| compound | symmetry | functional | remark | result |
|---|---|---|---|---|
| aluminum(100) deposited on zirconium silicate (110) | - | r2SCAN+rVV10 | this method failed a lab check: work of separation | work of separation 0.924 J/m² |
| monoclinic fergusonite NbLuO4 | - | r²SCAN | - | density 7.75 g/cm3; decomposition energy ΔE_d (compound minus competing phases) -105 meV/atom; cohesion energy 7.11 eV/atom |
| Fm-3m Pb(110) on I41/amd ZrSiO4(110) | - | r2SCAN+rVV10 with HSE06 band edges | this method failed a lab check: a barrier's change between two metals on one substrate | n-SBH 1.49 eV; p-SBH 5.00 eV |
| P4/nmm ZrSiS(001) on R3m InSe(0001) | - | r2SCAN+rVV10 with HSE06 band edges | this method failed a lab check: a barrier's change between two metals on one substrate | n-SBH 0.227 eV; p-SBH 0.897 eV |
| Rh(001) on ZrO2(210) (polar orthorhombic hafnia structure) | - | r2SCAN+rVV10 | - | interfacial distance 1.64 Å |
| vertical gallium selenide/tin diselenide heterostructure of monolayers | - | r2SCAN+rVV10 | - | interlayer binding energy 12.3 meV/Å²; interlayer distance 3.58 Å; dipole-induced potential step at the interface -0.0467 eV |
| I4/mmm NbGa3(101) on I-42d CuAlS2(101) | - | r2SCAN+rVV10 with HSE06 band edges | this method failed a lab check: a barrier's change between two metals on one substrate | n-SBH 1.81 eV; p-SBH 1.33 eV |
| lithium(110) deposited on ThIr5(11-21) | - | r2SCAN+rVV10 | - | work of separation 2.93 J/m²; shortest film–substrate distance 2.47 Å; Φ(Li) − Φ(ThIr5) -1.63 eV |
| PdCu3(110) on top of AlGa3N4(010) [wurtzite (11-20)] | - | r2SCAN+rVV10 with HSE06 band edges | this method failed a lab check: a barrier's change between two metals on one substrate | n-SBH 1.63 eV; p-SBH 2.10 eV |
| silicon carbide (110) (F-43m) with a titanium nickel tin (110) overlayer | - | r2SCAN+rVV10 with HSE06 band edges | - | ΔE_v (TiNiSn relative to SiC) 0.927 eV; ΔE_c (TiNiSn relative to SiC) -0.702 eV |
| yttrium(0001)/α-In2Se3 monolayer (tetrahedral indium down) | - | r2SCAN+rVV10 | the sheet didn't stay whole | unrelaxed work of separation W_sep 5.56 J/m²; interlayer distance 1.92 Å; contact work function 3.38 eV; E_vac(with sheet) − E_vac(without sheet) 1.84 eV |
| tin selenide (010) (Cmcm) deposited on tungsten diselenide (0001) | - | r2SCAN+rVV10 | - | work of separation 0.429 J/m²; shortest film–substrate distance 3.49 Å; interfacial dipole shift -0.0843 eV |
| niobium(110) on strontium orthotitanate (001) | - | r2SCAN+rVV10 | this method failed a lab check: a work of adhesion's change between two substrates | work of separation 1.37 J/m²; interfacial work of adhesion (bounded above by 2γ of the metal) 1.37 J/m²; contact angle θ 117 ° |
| InGaN2(100) [wurtzite (11-20)] with a strontium titanate (110) overlayer | - | r2SCAN+rVV10 with HSE06 band edges | - | ΔE_v (SrTiO3 relative to InGaN2) -1.64 eV; ΔE_c (SrTiO3 relative to InGaN2) 0.0994 eV |
| tetrapalladium sulfide (100) deposited on cubic gallium nitride (110) | - | r2SCAN+rVV10 | - | shortest film–substrate distance 2.06 Å; interfacial dipole shift -0.0655 eV |
| tantalum nitride (10-11) (P-6m2) on top of NaTmS2(10-14) | - | r2SCAN+rVV10 with HSE06 band edges | this method failed a lab check: a barrier's change between two metals on one substrate; 4f levels left out | n-SBH 0.407 eV; p-SBH 2.76 eV |
| a-Ca0.5Ta0.5O1.5N0.17 deposited on 4H-SiC | - | r²SCAN | a learned potential made the glass | gate insulator density ρ_ins 5.54 g/cm3; relative permittivity of the insulating film at optical frequencies 3.56 |
| aluminum(111) on top of zinc telluride (110) | - | r2SCAN+rVV10 with HSE06 band edges | this method failed a lab check: a barrier's change between two metals on one substrate | n-SBH 1.12 eV; p-SBH 0.917 eV |
| nickel disilicide on top of Cd2SeTe(110) | - | r2SCAN with HSE06 band edges | this method failed a lab check: a barrier's change between two contacts on one III–V crystal; this method failed a lab check: a barrier's change between two nitrides or other such compounds on Si or Ge | n-SBH 0.0968 eV; p-SBH 1.00 eV |
| nickel monosilicide (001) deposited on Ca2Ga2O5(110) | - | r2SCAN+rVV10 | - | shortest film–substrate distance 1.66 Å; interfacial dipole shift 1.15 eV |
| P4/nmm PrOI(001) on Fd-3m Ge(110), fit 4 | - | r2SCAN+rVV10 with HSE06 band edges | 4f levels left out | ΔE_v (PrOI relative to Ge) -2.36 eV; ΔE_c (PrOI relative to Ge) 1.29 eV |
| platinum silicide (100) deposited on 4H silicon carbide (0001)A | - | r2SCAN+rVV10 | this method failed a lab check: work of separation | work of separation 4.41 J/m² |
| Ni3MnGe2 | P6_3/mmc | r²SCAN | - | ΔH_f -0.3 eV/atom |
| Ba3As2O8(01-15) with a zinc indium selenide (001) overlayer | - | r2SCAN+rVV10 with HSE06 band edges | - | ΔE_v (ZnIn2Se4 relative to Ba3As2O8) 2.96 eV; ΔE_c (ZnIn2Se4 relative to Ba3As2O8) -1.49 eV |
| Fm-3m HfN(100) on P42/mnm TiO2(100) | - | r2SCAN+rVV10 | - | shortest film–substrate distance 2.05 Å; interfacial dipole shift -3.31 eV |
| cubic cadmium sulfide (100) deposited on potassium aurate (010) | - | r2SCAN+rVV10 | - | work of separation 0.638 J/m²; shortest film–substrate distance 2.37 Å; interfacial dipole shift 2.77 eV |
| junction between In0.25Al0.125Ga0.625As and Al0.875Ga0.125As, (001) orientation, at the in-plane lattice constant of GaAs | - | HSE06 + SOC | - | ΔE_c (Al0.875Ga0.125As relative to In0.25Al0.125Ga0.625As) 0.279 eV; ΔE_v (In0.25Al0.125Ga0.625As relative to Al0.875Ga0.125As) 0.530 eV; computed E_g(In0.25Al0.125Ga0.625As) 1.16 eV; computed E_g(Al0.875Ga0.125As) 1.96 eV |
| nickel(100) deposited on magnesium aluminate (100) | - | r2SCAN+rVV10 | - | shortest film–substrate distance 1.93 Å |
| a-Mg0.8Si0.2O0.73N0.31 deposited on gallium nitride | - | r²SCAN | a learned potential made the glass | gate insulator density ρ_ins 2.82 g/cm3; relative permittivity of the insulating film at optical frequencies 3.20 |
| P63/m Nb3Se4(10-10) on Fm-3m Cu(110) | - | r2SCAN+rVV10 | - | work of separation 1.79 J/m²; shortest film–substrate distance 2.59 Å; Φ(Nb3Se4) − Φ(Cu) -0.819 eV |
| Y3Si5 on top of zinc selenide (110) | - | r2SCAN with HSE06 band edges | this method failed a lab check: a barrier's change between two contacts on one III–V crystal; this method failed a lab check: a barrier's change between two nitrides or other such compounds on Si or Ge | n-SBH 0.815 eV; p-SBH 1.48 eV |
| lead telluride (110) with a RbNdS2(10-14) overlayer | - | r2SCAN+rVV10 with HSE06 band edges | 4f levels left out | ΔE_v (RbNdS2 relative to PbTe) -1.47 eV; ΔE_c (RbNdS2 relative to PbTe) 1.22 eV |